DFT results

When AgZnInTe$_3$ in C222$_1$ is calculated with HSE06 hybrid DFT, the calculated least direct gap is 1.21 eV and the calculated band gap with spin-orbit coupling is 0.96 eV.
We ran HSE06 hybrid DFT on Sb2TeO6 in C2/c and found that its volume is 17.2 Å³/atom.
When BiCuSe$_2$ in Pnma is calculated with the study of doping limits (r²SCAN+rVV10, against HSE06's band edges), the n-type doping limit below the conduction-band bottom is 0.22 eV and the p-type doping limit above the valence-band top is -0.13 eV.
When Pd4GeAs in Pnma is calculated with r2SCAN meta-GGA, the volume is 15.3 Å³/atom.
We ran r2SCAN meta-GGA on LaPt$_6$B$_2$ in P6/mmm and found that its energy of formation is -0.76 eV/atom.
We ran r²SCAN+rVV10 on YB$_2$C$_2$ in P4/mbm and found that its energy of formation is -0.56 eV/atom.
When Hf2Ga in I4/mcm is calculated with r2SCAN meta-GGA, the net moment is 0.00 μB/atom.
We ran r2SCAN meta-GGA on the (010) surface of RbCdHfF7 in Cmcm and found that its adsorption energy of CO by the try's functional is -0.297 eV and its length of the adsorbed CO's bond is 1.124 Å.
We ran r2SCAN meta-GGA on Nb3N2 in Immm and found that its shear modulus is 118 GPa and its Young's modulus is 310 GPa.
We ran r2SCAN meta-GGA on CuGa$_3$As$_2$Se$_2$ in P$\bar{4}$m2 and found that its energy of formation is -0.51 eV/atom.
When Ti$_3$Cu$_4$Al$_2$ in Cmcm is calculated with r2SCAN meta-GGA, the largest atomic moment is 1.04 μB, the magnetisation is 0.39 T, the size of the spin polarisation at Fermi level is 3 % and the lead of parallel spins over the best other order is 42 meV per magnetic atom.
We ran r²SCAN+U on Lu7HfW8O32 in P1 and found that its energy of formation is -2.93 eV/atom.
When the (101) facet of TaSi in Cmcm is calculated with r2SCAN meta-GGA, the work function is 4.33 eV.
When La$_5$In$_2$ in Ibam is calculated with r2SCAN meta-GGA (remark: the magnetic order is undecided), the largest atomic moment is 0.25 μB, the magnetisation is 0.00 T, the size of the spin polarisation at Fermi level is 0.00 % and the lead of parallel spins over the best other order is -3 meV per magnetic atom.
When AgCuCdSiS4 in Pc is calculated with r²SCAN+rVV10, the shear modulus is 22 GPa and the Young's modulus is 60 GPa.
We ran HSE06 hybrid DFT on K$_3$AlTe$_3$ in P2$_1$/c and found that its calculated least direct gap is 3.13 eV and its calculated band gap with spin-orbit coupling is 2.91 eV.
When YSc$_2$N$_3$ in C2/m is calculated with r2SCAN meta-GGA, the density is 4.89 g/cm³, the energy above competing phases is 57 meV/atom and the cohesive energy is 6.47 eV/atom.
We ran r2SCAN meta-GGA on Sc$_5$Sn$_3$ in P6$_3$/mcm and found that its elongation of the equilibrium shape is 1, its flatness of the equilibrium shape is 1.206, its share of the equilibrium shape on its main form of face is 33 %, its mean surface energy of the equilibrium shape is 1.28 J/m², its formation energy of a 5 nm particle is -0.518 eV per atom and its sphericity of the equilibrium shape is 0.95.
When the (30$\bar{1}$) facet of Cd$_2$Si$_2$AsP$_3$ in C2 is calculated with the study of adsorption in HSE06 (starting from r²SCAN's structures), the adsorption energy of CO by HSE06 is -0.33 eV.
When BaLa2ZnS5 in I4/mcm is calculated with r2SCAN meta-GGA, the density is 4.85 g/cm³, the energy above competing phases is -9 meV/atom and the cohesive energy is 5.09 eV/atom.
When B33 ZrNi is calculated with r2SCAN meta-GGA, the shear modulus is 39 GPa and the Young's modulus is 107 GPa.
We ran HSE06 hybrid DFT on Bi$_4$ZrSi$_5$O$_{18}$ in Pm and found that its calculated band gap is 5.17 eV.
When Li on Mg's site in MgB9N in R-3m is calculated with the study of a defect (r²SCAN, against HSE06's band edges), the defect's formation energy in mid-gap, under the growth that favours it is -0.66 eV and the defect's formation energy in mid-gap on its cheapest site, under the growth that favours it is -0.66 eV.
When Ag$_{16}$Mg$_7$HgGe$_8$O$_{32}$ in I$\bar{4}$ is calculated with r2SCAN meta-GGA, the net moment is 0.00 μB/atom.